At the RPBE level, diffusion of chlorine along the Σ3 (111)[11̄0] symmetrical tilt grain boundary in body-centered cubic tungsten (remark: the same calculation in r2SCAN missed its lab check) shows a segregation energy relative to the most stable site in bulk W (negative = favourable) of -2.00 eV.